Calculated properties

crystal & symmetry & method & real part ε$_{1}$ of the complex permittivity for 633 nm light & imaginary part of the relative permittivity at 633 nm \\
\hline
Ge$_{2}$Mn$_{2}$Sc & I4/mmm & DFT (r2SCAN) & 5.0 & 17 \\
InMgY & P6$_{3}$/mmc & DFT (r2SCAN) & 0.34 & 13 \\
ScMg2Pd2 & C2/m & DFT (r2SCAN) & -9.0 & 15 \\
Ag$_{2}$CaSr & P4/mmm & DFT (r2SCAN) & -1.6 & 8.8 \\
BaCaGaIr & R3m & r²SCAN+rVV10 & -3.4 & 12 \\
CaYZn$_{2}$ & Fm$\bar{3}$m & DFT (r2SCAN) & 1.0 & 12 \\
Mg$_{3}$Pd$_{12}$Zn & P4/mmm & DFT (r2SCAN) & -5.5 & 17 \\
Ba$_{2}$MgNbO$_{6}$ & Fm$\bar{3}$m & DFT (r2SCAN) & 2.8 & 0.12 \\